DFT-PBEsol predicts that NiAs-type MoN in P63/mmc (-2.4% biaxial strain in the (10-10) plane) has a lattice parameter c of 5.515 Å, a ρ of 9.602 g/cm³, an average nearest-neighbor distance ⟨dNN⟩ of 2.132 Å, a shortest Mo nearest-neighbour distance of 2.132 Å, a maximum first-shell Mo–neighbour separation r_max of 2.140 Å and a perpendicular strain ε⊥ along the (10-10) normal of 1.914 %. Experimentally, unstrained MoN (hexagonal) has a density of 9.18 g/cm³ (theoretical (full) density).
DFT (LDA) gives orthorhombic LaSc3N4 in Cmmm, no. 65 (Imma ordering, 42% unlike pairs) an energy relative to the Cmmm ordering of 0.000 meV/atom.
PET-OMAD-S (machine-learned potential) predicts that tetragonal AgCuSe in P4/nmm, no. 129 (+1.5% axial strain in the [110] direction) has a strain energy of 0.307 meV/atom and a longitudinal stress in uniaxial tension (+) or compression (−) of 0.371 GPa.
revPBE gives rhombohedral Ta4WC5 in R-3m, no. 166 (remark: doubtful: it includes the strain energy of another functional's geometry) a formation energy from the elements of -0.5 eV per atom.
DFT-PBEsol predicts that CoPtCu2 in P4mm has a formation energy from the elements of 0.0 eV per atom.
DFT-PBEsol predicts that trigonal Hf3V3C4 in P3m1, no. 156 has a DOS near EF (about ±0.2 eV) of 0.513 states/eV per atom.
DFT-r2SCAN gives rhombohedral CaCNSb in R3m, no. 160 (P = 0.5 GPa) a computed direct gap Eg,dir of 0.860 eV.
MACE-MPA-0 (machine-learned potential) predicts that rock-salt AlAs in Fm-3m, no. 225 has a Voigt–Reuss–Hill shear modulus of 38.17 GPa, a Hill-averaged Young's modulus of 99.14 GPa, a relative energy E_rel (reference: Pa-3 structure) of 123.8 meV/atom, a νH of 0.298, a longitudinal sound velocity vl (polycrystalline) of 5.369 km s⁻¹ and a polycrystalline transverse sound velocity of 2.878 km s⁻¹. As measured, AlAs (F-43m) has a shear modulus of 44 GPa, a Young's modulus of 116 GPa, a Poisson's ratio of 0.27 and a longitudinal speed of sound of 5.7 km/s (approximate, derived from GaAs/AlAs superlattice line frequencies with elastic model, along growth axis, Raman folded acoustic phonons).